Computed values

r2SCAN with semicore states run on amorphous In-Zn oxide (In:Zn = 1:1), O atom (bonded to 1 In and 3 Zn at 1.99 to 2.13 Å), defect-free, quenched sample 3 (remark: such values missed their lab check; a learned potential made the glass) finished: ¹⁷O C_Q = -2.82 MHz
r²SCAN run on a-InGaO (In:Ga = 1:2), O atom (bonded to 1 In and 2 Ga; 1.80 Å from the defect) at interstitial H (charge +1; as a hydroxyl; nearest metals Ga at 2.3 Å, In at 2.5 Å, In at 2.5 Å, Ga at 2.7 Å and Ga at 2.9 Å) (remark: such values missed their lab check; a learned potential made the glass) finished: ¹⁷O C_Q = -4.60 MHz, η (EFG) = 0.57
HSE06 on r2SCAN geometries run on amorphous oxide with a metal composition of In:Ga:Zn = 2:1:1, O atom (bonded to 2 In and 2 Zn at 1.92 to 2.17 Å), non-defective cell, melt-quench realization 3 (remark: such values missed their lab check; a learned potential made the glass) finished: ¹⁷O C_Q = -0.73 MHz
LAK on r2SCAN geometries run on a-InZnO (In:Zn = 1:2), O atom (bonded to 2 In and 2 Zn; 3.98 Å from the defect) at interstitial H (charge -1; as H on metal; nearest metals In at 1.9 Å, In at 1.9 Å, In at 3.1 Å, Zn at 3.1 Å and Zn at 3.2 Å) (remark: such values missed their lab check; a learned potential made the glass; usually not the lowest form at this charge) finished: ¹⁷O C_Q = 1.45 MHz
r²SCAN run on a-InGaZnO4, O atom (bonded to 4 Zn; 2.78 Å from the defect) at an O vacancy holding one H (charge -1; as H on metal; the missing O was bonded to 1 In, 1 Ga and 1 Zn; nearest metals Ga at 1.4 Å, In at 1.7 Å, Zn at 2.2 Å, Zn at 3.3 Å and In at 3.5 Å) (remark: such values missed their lab check; a learned potential made the glass; metals trap two of the electrons, and in HSE06 such forms are almost never as stable as charge +1) finished: ¹⁷O C_Q = 2.62 MHz, η (EFG) = 0.63
r2SCAN with semicore states run on amorphous oxide with a metal composition of In:Ga:Zn = 5:1:3, O atom (bonded to 4 In at 2.08 to 2.31 Å) (the lower in coupling of 2 such), non-defective cell, melt-quench realization 3 (remark: such values missed their lab check; a learned potential made the glass; the sign means little, as η is near 1) finished: ¹⁷O C_Q = 2.47 MHz
r²SCAN run on amorphous In-Ga-Zn oxide (In:Ga:Zn = 1:3:2), O atom (neighbours Zn at 1.95 Å (which has 4 O), Zn at 2.02 Å (3 O), In at 2.08 Å (6 O), Zn at 2.09 Å (5 O); 2.64 Å from the defect) at an O vacancy holding two H (charge 0; as two H on metals; the missing O was bonded to 1 Ga and 3 Zn; nearest metals Ga at 1.8 Å, Zn at 2.0 Å, Zn at 2.2 Å, Zn at 2.2 Å and Ga at 3.0 Å) (remark: such values missed their lab check; a learned potential made the glass) finished: ¹⁷O C_Q = 2.69 MHz, η (EFG) = 0.70
r²SCAN run on amorphous oxide with a metal composition of In:Ga:Zn = 1:3:6, O atom (bonded to 1 In and 2 Zn; 3.00 Å from the defect) at interstitial H (charge -1; as H on metal; nearest metals Ga at 1.6 Å, Zn at 2.1 Å, In at 2.7 Å, Zn at 3.2 Å and Ga at 3.3 Å) (remark: such values missed their lab check; a learned potential made the glass; usually not the lowest form at this charge; includes a lasting rearrangement of the glass) finished: ¹⁷O C_Q = 5.28 MHz, η (EFG) = 0.34
r²SCAN run on amorphous Ga-Zn oxide (Ga:Zn = 5:1), O atom (bonded to 3 Ga; 3.38 Å from the defect) at interstitial H (charge +1; as a hydroxyl; nearest metals Ga at 2.4 Å, Zn at 2.4 Å, Ga at 2.6 Å, Ga at 3.1 Å and Ga at 3.2 Å) (remark: such values missed their lab check; a learned potential made the glass) finished: ¹⁷O C_Q = 5.68 MHz, η (EFG) = 0.58
LAK on r2SCAN geometries run on amorphous In-Ga-Zn oxide (In:Ga:Zn = 10:1:1), O atom (bonded to 2 In and 1 Ga; 2.34 Å from the defect) at an O vacancy holding two H (charge +2; as one H on metal and a hydroxyl; the missing O was bonded to 2 In, 1 Ga and 1 Zn; nearest metals In at 2.1 Å, Zn at 2.2 Å, In at 2.2 Å, Ga at 2.4 Å and Ga at 3.7 Å) (remark: such values missed their lab check; a learned potential made the glass) finished: ¹⁷O C_Q = 4.08 MHz
LAK on r2SCAN geometries run on a-Ga2O3, O atom (bonded to 3 Ga; 3.71 Å from the defect) at an O vacancy holding two H (charge +2; as one H on metal and a hydroxyl; the missing O was bonded to 4 Ga; nearest metals Ga at 1.8 Å, Ga at 2.1 Å, Ga at 2.2 Å, Ga at 2.4 Å and Ga at 3.3 Å) (remark: such values missed their lab check; a learned potential made the glass) finished: ¹⁷O C_Q = 5.72 MHz
r²SCAN run on a-InGaO (In:Ga = 3:1), O atom (bonded to 4 In; 3.62 Å from the defect) at an O vacancy (charge +2; the missing O was bonded to 3 In and 1 Ga; nearest metals In at 2.2 Å, Ga at 2.3 Å, In at 2.3 Å, In at 2.8 Å and Ga at 3.1 Å) (remark: such values missed their lab check; a learned potential made the glass; the sign means little, as η is near 1) finished: ¹⁷O C_Q = -2.25 MHz, η (EFG) = 0.90
HSE06 on r2SCAN geometries run on a-GaZnO (Ga:Zn = 1:2), O atom (bonded to 2 Ga and 1 Zn; to 2 Ga and 2 Zn without the defect; 2.26 Å from the defect) at an O vacancy holding two H (charge +2; as one H on metal and a hydroxyl; the missing O was bonded to 1 Ga and 3 Zn; nearest metals Ga at 1.9 Å, Zn at 1.9 Å, Zn at 2.1 Å, Zn at 2.8 Å and Zn at 3.3 Å) (remark: such values missed their lab check; a learned potential made the glass; the sign means little, as η is near 1) finished: ¹⁷O C_Q = 3.79 MHz
r²SCAN run on amorphous oxide with a metal composition of In:Ga:Zn = 2:2:1, O atom (bonded to 3 In and 1 Zn at 2.09 to 2.26 Å), non-defective cell, melt-quench realization 4 (remark: such values missed their lab check; a learned potential made the glass; the sign means little, as η is near 1) finished: ¹⁷O C_Q = -1.88 MHz, η (EFG) = 0.94
r²SCAN run on amorphous In-Ga oxide (In:Ga = 1:5), O atom (bonded to 3 Ga at 1.85 to 1.94 Å), defect-free, quenched sample 2 (remark: such values missed their lab check; a learned potential made the glass) finished: ¹⁷O C_Q = 6.70 MHz, η (EFG) = 0.28
HSE06 on r2SCAN geometries run on amorphous oxide with a metal composition of In:Ga:Zn = 4:1:1, O atom (neighbours Zn at 1.93 Å (which has 4 O), Zn at 1.95 Å (5 O), In at 2.08 Å (5 O); 2.64 Å from the defect) at interstitial H (charge -1; as H on metal; nearest metals In at 1.8 Å, In at 1.9 Å, Zn at 3.1 Å, In at 3.3 Å and Ga at 3.3 Å) (remark: such values missed their lab check; a learned potential made the glass; usually not the lowest form at this charge) finished: ¹⁷O C_Q = 3.78 MHz, η (EFG) = 0.88
r²SCAN run on a-In2O3, O atom (bonded to 3 In; 1.42 Å from the defect) at interstitial H (charge +1; as a hydroxyl; nearest metals In at 2.5 Å, In at 2.6 Å, In at 2.7 Å, In at 2.7 Å and In at 2.7 Å) (remark: such values missed their lab check; a learned potential made the glass) finished: ¹⁷O C_Q = 3.05 MHz, η (EFG) = 0.20
HSE06 on r2SCAN geometries run on amorphous In-Ga-Zn oxide (In:Ga:Zn = 3:1:1), O atom (bonded to 2 In, 1 Ga and 1 Zn; 3.04 Å from the defect) at an O vacancy holding two H (charge 0; as two H on metals; the missing O was bonded to 1 In and 3 Zn; nearest metals Zn at 1.9 Å, Zn at 2.1 Å, In at 2.1 Å, Zn at 2.8 Å and Zn at 3.3 Å) (remark: such values missed their lab check; a learned potential made the glass) finished: ¹⁷O C_Q = 2.36 MHz
r²SCAN run on amorphous oxide with a metal composition of In:Ga:Zn = 2:1:2, O atom (bonded to 3 In and 1 Zn; 3.33 Å from the defect) at an O vacancy (charge 0; the missing O was bonded to 1 In, 1 Ga and 2 Zn; nearest metals Zn at 1.5 Å, Ga at 1.7 Å, In at 1.9 Å, Zn at 2.6 Å and Zn at 3.6 Å) (remark: such values missed their lab check; a learned potential made the glass) finished: ¹⁷O C_Q = -1.24 MHz, η (EFG) = 0.76
r²SCAN run on amorphous oxide with a metal composition of In:Ga:Zn = 1:1:4, O atom (bonded to 1 Ga and 2 Zn; 3.31 Å from the defect) at interstitial H (charge -1; as H on metal; nearest metals Zn at 1.6 Å, Zn at 2.0 Å, Zn at 2.5 Å, Zn at 2.7 Å and Zn at 3.1 Å) (remark: such values missed their lab check; a learned potential made the glass; usually not the lowest form at this charge) finished: ¹⁷O C_Q = 4.35 MHz, η (EFG) = 0.71
LAK on r2SCAN geometries run on amorphous oxide with a metal composition of In:Ga:Zn = 1:1:2, O atom (bonded to 1 In, 1 Ga and 2 Zn; 3.21 Å from the defect) at interstitial H (charge -1; as a hydroxyl; nearest metals Zn at 2.5 Å, Zn at 2.6 Å, Ga at 2.9 Å, In at 3.4 Å and Ga at 3.5 Å) (remark: such values missed their lab check; a learned potential made the glass; metals trap two of the electrons, and in HSE06 such forms are almost never as stable as charge +1) finished: ¹⁷O C_Q = 2.76 MHz
HSE06 on r2SCAN geometries run on amorphous oxide with a metal composition of In:Ga:Zn = 3:1:2, O atom (neighbours In at 2.08 Å (which has 5 O), In at 2.11 Å (4 O), In at 2.15 Å (5 O); 2.4 Å from the defect) at an O vacancy (charge 0; the missing O was bonded to 4 In; nearest metals In at 1.7 Å, In at 2.1 Å, In at 2.2 Å, In at 2.4 Å and Ga at 3.4 Å) (remark: such values missed their lab check; a learned potential made the glass; includes a lasting rearrangement of the glass) finished: ¹⁷O C_Q = 4.54 MHz, η (EFG) = 0.13
LAK on r2SCAN geometries run on amorphous oxide with a metal composition of In:Ga:Zn = 4:2:3, O atom (bonded to 1 In and 2 Ga; 2.58 Å from the defect) at interstitial H (charge -1; as H on metal; nearest metals In at 1.9 Å, Ga at 2.0 Å, Ga at 2.1 Å, Ga at 2.8 Å and Zn at 3.4 Å) (remark: such values missed their lab check; a learned potential made the glass; usually not the lowest form at this charge) finished: ¹⁷O C_Q = 4.39 MHz
LAK on r2SCAN geometries run on a-InZnO (In:Zn = 1:5), O atom (bonded to 4 Zn at 1.91 to 1.98 Å), non-defective cell, melt-quench realization 2 (remark: such values missed their lab check; a learned potential made the glass; the sign means little, as η is near 1) finished: ¹⁷O C_Q = -1.75 MHz